Simulation summary

With PET-OMat-S (machine-learned potential), we obtain for monoclinic Cd₄Hg₃ZnTe₈ (C2, No. 5) a polycrystalline shear wave velocity of 1.506 km s⁻¹ and a Debye temperature from elastic constants of 152.6 K. Calculations on orthorhombic BiBa₂SbO₄Cl₂ (Amm2, No. 38) with MACE-MPA-0 (machine-learned potential) yield a polycrystalline shear wave velocity of 1.752 km s⁻¹ and a Debye temperature from elastic constants of 205.6 K. With SevenNet-0 (machine-learned potential), we obtain for trigonal Al₃GaIn₂P₅N (P31m, No. 157) a polycrystalline shear wave velocity of 2.851 km s⁻¹ and a Debye temperature from elastic constants of 348.5 K. Calculations on monoclinic Cd₂Zn₂SSeTe₂ (Pm, No. 6) with PET-OMat-S (machine-learned potential) yield a polycrystalline shear wave velocity of 1.887 km s⁻¹ and a Debye temperature from elastic constants of 205.3 K. Calculations on triclinic Fe₄Re₄Hf₂CdMg (P1, No. 1) with MACE-MPA-0 (machine-learned potential) yield a polycrystalline shear wave velocity of 2.275 km s⁻¹ and a Debye temperature from elastic constants of 303.9 K. Calculations on rhombohedral GaAlIn₂O₆ (R3, No. 146) with MACE-MPA-0 (machine-learned potential) yield a polycrystalline shear wave velocity of 3.560 km s⁻¹ and a Debye temperature from elastic constants of 530.0 K. With LDA, we obtain for cubic K₃CsCl₄ (Im3̄m, No. 229) a polycrystalline shear wave velocity of 2.227 km s⁻¹ and a Debye temperature from elastic constants of 248.1 K. With r2SCAN, we obtain for trigonal Al₃PAs₂ (P3m1, No. 156) a polycrystalline shear wave velocity of 3.789 km s⁻¹ and a Debye temperature from elastic constants of 446.7 K. With PBE, we obtain for rhombohedral Pt₃SrBa₂Sb₃ (R32, No. 155) a polycrystalline shear wave velocity of 1.593 km s⁻¹ and a Debye temperature from elastic constants of 171.2 K. Calculations on ScGaBiAlO6 (R3) with PBE yield a polycrystalline shear wave velocity of 3.277 km s⁻¹ and a Debye temperature from elastic constants of 485.6 K. With PBEsol, we obtain for orthorhombic Sn₂SiGeO₈ (Imm2, No. 44) a polycrystalline shear wave velocity of 3.984 km s⁻¹ and a Debye temperature from elastic constants of 606.2 K. Calculations on FeCo7 (P-6m2) with SevenNet-l3i5 (machine-learned potential) yield a polycrystalline shear wave velocity of 2.832 km s⁻¹ and a Debye temperature from elastic constants of 422.5 K. With PET-OMat-S (machine-learned potential), we obtain for orthorhombic Pt₂Pd₄Ge₃ (Amm2, No. 38) a polycrystalline shear wave velocity of 1.707 km s⁻¹ and a Debye temperature from elastic constants of 229.8 K. With SevenNet-l3i5+D3(BJ) (machine-learned potential), we obtain for Li9BiSb2 (Immm) a polycrystalline shear wave velocity of 2.172 km s⁻¹ and a Debye temperature from elastic constants of 281.9 K. With r2SCAN, we obtain for tetragonal Mg₂SiGeP₄ (I4̄, No. 82) a polycrystalline shear wave velocity of 3.723 km s⁻¹ and a Debye temperature from elastic constants of 445.7 K. Calculations on Fe4CoNi3Al8 (Pm-3m) with PBE yield a polycrystalline shear wave velocity of 4.304 km s⁻¹ and a Debye temperature from elastic constants of 623.0 K.